Computed values

Fe₃Ag in Pm3̄m, No. 221, neutral iron-site vacancy, periodic cell with 32 atoms; GGA-PBEsol; mean outward displacement of first-shell atoms from the defect site: -0.004 Å; largest host-atom relaxation distance: 0.173 Å